N on O's site next to a vacancy of Al in alpha-Al2O3 in R-3c (charge -1, spin 1/2, about C1 symmetry, nucleus: Al with 5 O at 1.82 to 2.02 Å and 1 N at 2.00 Å, 2.0 Å from the atom with the most spin) was studied in DFT-HSE06, where its quadrupole coupling eQVzz/h of ²⁷Al equals 3.33 MHz, its field-gradient asymmetry η equals 0.53, its net spin on the atom (in its Voronoi cell) equals 0.000 electrons, its net s spin on the atom (in its PAW sphere) equals -0.002 electrons, its net p spin on the atom (in its PAW sphere) equals -0.003 electrons and its net d spin on the atom (in its PAW sphere) equals 0.001 electrons.
A nitrogen–aluminum divacancy (V(N)–V(Al)) in 2H-aluminum nitride (charge +3, spin 3/2, about Cs symmetry, nucleus: Al with 4 N at 1.87 to 1.88 Å, 1.88 Å from the atom with the most spin, mean of 2 alike) was studied in DD-PBE0 on HSE06 geometries (remark: a state with opposed spins is lower; the ground state is unsure), where its quadrupole coupling eQVzz/h of ²⁷Al equals -2.39 MHz and its net spin on the atom (in its Voronoi cell) equals 0.002 electrons.